DFT results

crystal	symmetry	system	theory	remark	result
(110)-oriented monoclinic GeO4Ti surface	No. 12	10.5 Å film	r2SCAN+D3(BJ)	-	VBM depth below vacuum 7.82 eV
TiCoNiZn	I-4m2	(100) surface, 7.7 Å film	PBEsol	-	surface energy σ 2.39 J m-2
(110)-oriented cubic HgYb surface	No. 221	15.6 Å film	optB86b-vdW	doubtful: it includes the strain energy of another functional's geometry	surface energy σ 0.93 J m-2
rhombohedral O4V2Zn	No. 160	-	r2SCAN50	doubtful	calculated width of the largest electronic gap close to E_F 7.154 eV
orthorhombic H4Ra4STe	No. 65	-	r2SCAN	-	mean separation ⟨d⟩ between sulfur and its 20 closest neighbors 4.025 Å
MgIr4Zn2Ga	P4/mmm	neutral Zn vacancy (site 1 of 2), 32-atom cell, from the pure elements	r2SCAN	-	defect formation enthalpy ΔH_f 2.89 eV
ScRuGa	P-62m	neutral Sc vacancy, 27-atom cell, from the pure elements	LDA	doubtful: it includes the strain energy of another functional's geometry	defect formation enthalpy ΔH_f 3.82 eV
monoclinic Nb2PtS4Se2	No. 12	sheet, 1 layer	LDA	-	work function Φ 5.51 eV
angelellite (As2Fe4O11)	No. 2	-	PBEsol+DMFT	not the ground state	largest screened d-shell local moment in the paramagnetic phase 4.725 μ_B; maximum equal-time d-shell moment 4.750 μ_B
tetragonal CuGa2MnRh2Ti2	No. 115	V_Ga[0], 32-atom cell, from the pure elements	r2SCAN	-	defect formation enthalpy ΔH_f 3.55 eV
trigonal N4Ta2TiW	No. 156	Pb_Ta (site 1 of 2), 1 in 8	PBEsol	-	substitution energy E_sub 6.85 eV
cubic CaPd7	No. 225	V_Ca[0], 32-atom cell	BEEF-vdW	-	D(E) averaged from about 0.4 eV below to about 0.4 eV above E_F 1.349 states/eV per atom
(110)-oriented cubic MoV surface	No. 221	6.4 Å film	PBEsol	-	D(E) averaged from about 0.2 eV below to about 0.2 eV above E_F 1.264 states/eV per atom
Ta3Nb4	I4/mmm	W substituting for Ta (site 1 of 2), 1 in 15	HSE06	-	D(E) averaged from about 0.4 eV below to about 0.4 eV above E_F 1.114 states/eV per atom
MgZrRhGa	F-43m	-	WC	-	D(E) averaged from about 0.4 eV below to about 0.4 eV above E_F 0.443 states/eV per atom
ZnSnAsSb	Cc	(010) surface, 4.3 Å film	HSE06	-	VBM depth below vacuum 5.27 eV